First-principles data

With DFT (PBEsol), we obtain for the (100) surface of LaCuCoGe2 (space group I-4m2) (6.2 Å film) a surface energy of 1.46 J/m2.
With DFT (PBEsol), we obtain for the (11-20) surface of CoAgAl (space group P3m1) (7.0 Å film) (remark: doubtful: it includes the strain energy of another functional's geometry) a surface energy of 1.56 J/m2.
With DFT (PBE), we obtain for the (110) surface of rock salt indium phosphide (space group #225) (7.8-Å-thick slab) a surface energy of 0.53 J/m2. Experimentally, InP (F-43m) has a surface energy of 0.86 J/m² (single crystal, (110) face, indentation bend fracture).
With DFT (PBE), we obtain for the (110) surface of orthorhombic SrAg2 (space group #74) (10.1-Å-thick slab) (remark: doubtful: it includes the strain energy of another functional's geometry) a surface energy of 0.88 J/m2.
Calculations on the (110) surface of W5Mo2 (space group C2/m) (4.3 Å film) with DFT (PBEsol) yield a surface energy of 3.56 J/m2.
With PET-MAD-S 1.6 (machine-learned potential), we obtain for the (100) surface of TaWMo (space group Fmm2) (4.8 Å film) a surface energy of 3.62 J/m2.
With PET-OMat-S (machine-learned potential), we obtain for the (100) surface of tetragonal GaAl2As3 (space group #119) (6.0-Å-thick slab) a surface energy of 0.69 J/m2.
Calculations on the (11-20) surface of MgCdSe2 (space group R3m) (8.6 Å film) with r2SCAN meta-GGA yield a surface energy of 0.44 J/m2.
Calculations on the (010) surface of orthorhombic PtNiGe2 (space group #26) (12.1-Å-thick slab) with DFT (PBE) yield a surface energy of 1.55 J/m2.
Calculations on the (100) surface of orthorhombic GeSc2Se2Te2 (space group #44) (5.6-Å-thick slab) with optB88-vdW (remark: doubtful: it includes the strain energy of another functional's geometry) yield a surface energy of 0.28 J/m2.
Calculations on the (001) surface of monoclinic ZrS2 (zirconium disulfide) (space group #14) (6.2-Å-thick slab) with r2SCAN meta-GGA (remark: doubtful: it includes the strain energy of another functional's geometry) yield a surface energy of 0.68 J/m2.
Calculations on the (110) surface of orthorhombic Sn2S3Te (space group #44) (10.9-Å-thick slab) with DFT (PBEsol) (remark: doubtful: it includes the strain energy of another functional's geometry) yield a surface energy of 0.38 J/m2.
With PET-OMat-S (machine-learned potential), we obtain for the (010) surface of orthorhombic TaNbN2 (space group #25) (7.3-Å-thick slab) a surface energy of 2.67 J/m2.
With MEAM (force field), we obtain for the (11-20) surface of wurtzite aluminum nitride (4.7-Å-thick slab) a surface energy of 1.80 J/m2.
With DFT (PBE), we obtain for the (11-20) surface of trigonal Ge3C (space group #156) (5.5-Å-thick slab) a surface energy of 0.35 J/m2.
With DFT (PBE), we obtain for the (11-20) surface of AuGaPAs (space group R3m) (7.8 Å film) a surface energy of 0.39 J/m2.
Calculations on the (010) surface of monoclinic Pb2Bi2Te5 (space group #8) (12.7-Å-thick slab) with PET-OMAD-S (machine-learned potential) yield a surface energy of 0.14 J/m2.
Calculations on the (010) surface of monoclinic InGaS3 (space group #9) (13.3-Å-thick slab) with DFT (PBEsol) yield a surface energy of 0.48 J/m2.
Calculations on the (001) surface of CrB-type calcium monosilicide (9.7-Å-thick slab) with DFT (PBEsol) yield a surface energy of 0.90 J/m2.
Calculations on the (110) surface of cubic CeS (cerium monosulfide) (space group #225) (9.9-Å-thick slab) with revPBE (remark: doubtful: it includes the strain energy of another functional's geometry) yield a surface energy of 1.07 J/m2.
Calculations on the (100) surface of monoclinic titanium monoxide (7.9-Å-thick slab) with DFT (PBEsol) yield a surface energy of 2.33 J/m2.
With DFT (PBEsol), we obtain for the (11-20) surface of trigonal Co2NiSi6 (space group #164) (7.5-Å-thick slab) a surface energy of 1.88 J/m2.
Calculations on the (0001) surface of hexagonal close-packed nickel (10.2-Å-thick slab) with DFT (PBE) yield a surface energy of 1.86 J/m2. When Ni (Fm-3m) is measured, the mean surface energy is 2.28 J/m² (crystal-vapor).
Calculations on the (111) surface of Mg3P2 (space group Pn-3m) (3.5 Å film) with revPBE+D3 (remark: doubtful: it includes the strain energy of another functional's geometry) yield a surface energy of 0.84 J/m2.
Calculations on the (110) surface of orthorhombic PtPdAuIn (space group #25) (4.8-Å-thick slab) with PET-MAD-S 1.6 (machine-learned potential) yield a surface energy of 1.06 J/m2.
Calculations on the (11-20) surface of MgS2 (space group R-3m) (4.0 Å film) with r2SCAN meta-GGA yield a surface energy of 0.53 J/m2.
Calculations on the (001) surface of LaMnSi2 (space group Cmcm) (6.0 Å film) with r2SCAN+rVV10 (remark: doubtful: it includes the strain energy of another functional's geometry) yield a surface energy of 1.46 J/m2.
Calculations on the (100) surface of tetragonal tungsten trioxide (space group #130) (7.9-Å-thick slab) with DFT (PBE) (remark: doubtful: it includes the strain energy of another functional's geometry) yield a surface energy of 0.79 J/m2.
Calculations on the (110) surface of BeFeNi2 (space group P4/mmm) (5.4 Å film) with SevenNet-0 (machine-learned potential) yield a surface energy of 2.09 J/m2.
Calculations on the (11-20) surface of hexagonal KHgSb (space group #194) (7.2-Å-thick slab) with revPBE+D3(BJ) (remark: doubtful: it includes the strain energy of another functional's geometry) yield a surface energy of 0.54 J/m2.
Calculations on the (110) surface of tetragonal IrPt3 (space group #123) (5.9-Å-thick slab) with optB88-vdW (remark: doubtful: it includes the strain energy of another functional's geometry) yield a surface energy of 2.28 J/m2.
With PET-OMat-S (machine-learned potential), we obtain for the (100) surface of tetragonal Ga2PAs (space group #115) (9.8-Å-thick slab) a surface energy of 0.63 J/m2.